Compound  Space group  Theory  Remark  Alloy formation enthalpy from the Cc parent compounds Li2GeS3 and Li2GeSe3 [meV atom⁻¹]
Li2GeSe2S  #9  GGA-PBEsol  doubtful: it includes the strain energy of another functional's geometry  17.94